HSE06 gives InGa₄P₄Sb [R3m] a calculated band gap of 0.56 eV.
HSE06 predicts that VZnGa2 [P4/mmm] has a calculated band gap of 0.00 eV.
r2SCAN+rVV10 predicts that CaCdSn₃O₈ [Cm] (at the lattice parameters of SrCaSn₃O₈) has a calculated band gap of 2.32 eV.
HISS gives PoCl [C2/m] a calculated band gap of 1.30 eV.
AM05 predicts that AuCd₂Ga [R3m] has a calculated band gap of 0.00 eV.
HSE12 gives Sr2CdO3 [P-3m1] a calculated band gap of 4.01 eV.
LDA predicts that Al₂Ga₂P₂AsSb [Pmm2] has a calculated band gap of 0.41 eV.
HSEsol gives Ge₃C [P3m1] a calculated band gap of 0.00 eV.
PBEsol predicts that SnSi3 [Pmma] (-1% uniaxial strain along [001]) has a calculated band gap of 0.00 eV.
mBEEF gives CuInAl₃GaO₈ [R3m] (biaxially strained by -0.5% in the (0001) plane) a calculated band gap of 0.19 eV.
When unstrained MoC (NaCl type, Fm-3m) is measured, the band gap is 0 eV (a metal, no gap). sX-LDA gives gamma-MoC (biaxially strained by +2% in the (10-10) plane) a calculated band gap of 0.00 eV.
GW (G0W0 from r2SCAN) gives CdB₂GeO₆ [R-3] a calculated band gap of 6.03 eV.